According to DFT-r2SCAN, CsTcH8 in P21 has a calculated Eg (direct) of 4.01 eV.

At the DFT-HSE06 level, CaBe(CO3)2 in P-4 shows a calculated Eg (direct) of 7.22 eV and a crystallographic density Dx of 2.00 g/cm3.

According to DFT-r2SCAN, WMn4SiB2 in I4/mcm has a formation energy per atom of -0.26 eV atom⁻¹.

According to r2SCAN+U, ScCr(BO3)2 in R-3 has a formation energy per atom of -2.95 eV atom⁻¹.